Simulation summary

Ti6NiC4 in Cmcm by r2SCAN -> spectral position of the reflectivity minimum 610 nm, dip reflectance 44 %
Zn8Al in I4/mmm by r2SCAN -> spectral position of the reflectivity minimum 470 nm, dip reflectance 74 %
Sr2Ni4Sb3As in P-4m2 by r2SCAN -> spectral position of the reflectivity minimum 440 nm, dip reflectance 30 %
Mg2Ga7 in P-31m by r2SCAN -> spectral position of the reflectivity minimum 560 nm, dip reflectance 77 %
Y4RhZn2Al in R-3m by r2SCAN -> spectral position of the reflectivity minimum 520 nm, dip reflectance 45 %
Pt5CdGe in P4/mmm by r2SCAN -> spectral position of the reflectivity minimum 670 nm, dip reflectance 60 %
LaY2ScSe4 in P2/m by r2SCAN -> spectral position of the reflectivity minimum 400 nm, dip reflectance 7 %
La4Bi2PS in Imma by r²SCAN+rVV10 -> spectral position of the reflectivity minimum 610 nm, dip reflectance 30 %